First-principles data

| formula | functional | Ta–N bond length in the adsorbate [Å] | N–H bond length in the adsorbate [Å] |
|---|---|---|---|
| Ta(CH3O)(NH)* on the N-terminated ε-TaN(10-11) surface | rev-vdW-DF2 | 2.03 | 1.03 |